Calculated properties

Cl4IRb5 (100) surface (C2/m, #12), 6.8 Å film / GW (G₀W₀@PBE) (remark: doubtful) / computed smallest direct gap 6.192 eV
NbNiTe5 (P21/m), Co substituting for Ni, 1 in 4 / PBEsol / N(E) within ~0.4 eV of EF 0.402 states/eV per atom
Zn4STe3 (P-43m) / PET-OMat-S (machine-learned potential) / average volume per atom 27.1 Å³/atom
CoCuPt2 (11-20) surface (R3m, #160), 4.0 Å film / HSE06 / computed electronic band gap 0.00 eV
LaMnSiN (P4/nmm) / PBEsol+DMFT / maximum long-time d-shell magnetic moment in the paramagnetic phase 1.947 Bohr magnetons / max. instantaneous d moment 2.620 Bohr magnetons
Au4Mg2Sn (C2/m, #12), substitutional Ag impurity at the Au site (next to 8 Au and 6 Mg), 1 in 24 / PET-OMAD-S (machine-learned potential) / energy of substitution 0.12 eV
CaO4V2 (Cmcm, #63), substitutional Ni impurity at the vanadium site, 1 in 12 / r²SCAN+rVV10 / energy of substitution 2.56 eV
CoS (P-3m1) / PBEsol / N(E) within ~0.4 eV of EF 0.791 states/eV per atom
trinickel silicide (100) surface (I4/mmm, #139), 3.5 Å film / r²SCAN+rVV10 / N(E) within ~0.2 eV of EF 0.860 states/eV per atom
Pt7Rh5 (C2/m, #12), substitutional Al impurity at the Pt site (next to 6 Pt and 6 Rh), 1 in 21 / optB88-vdW (remark: doubtful: it includes the strain energy of another functional's geometry) / energy of substitution -2.61 eV
Ga2OSc6 (Fm-3m, #225), neutral Sc vacancy, 36-atom cell / r2SCAN / N(E) within ~0.4 eV of EF 0.934 states/eV per atom
ScZn5Zr2 (100) surface (I4/mmm, #139), 11.1 Å film / BEEF-vdW / N(E) within ~0.2 eV of EF 0.772 states/eV per atom